crystal & symmetry & system & method & lowest ω_opt(Γ) (< 0 if imaginary) [cm⁻¹] \\
\hline
MgCd2S2Te & P3m1 & at 6 GPa & HISS & 26.40 \\